First-principles data

compound & space group & system & functional & remark & magnetization M [μ_B/atom] & observed \\
\hline
CrFePbO5 & C2/m & - & DFT-r2SCAN & - & 0.50 & - \\
trigonal CrB2O4F & P32 & - & DFT-r2SCAN & - & 0.12 & - \\
FeCo & P-6m2 & on the lattice of TiCo & DFT-r2SCAN & doubtful & 2.41 & unstrained FeCo (CuZn type, Pm-3m): saturation moment per atom = 2.35 μB (0 K, ordered state) \\
hexagonal TiCrB & P-62m & - & DFT-PBE & - & 0.25 & - \\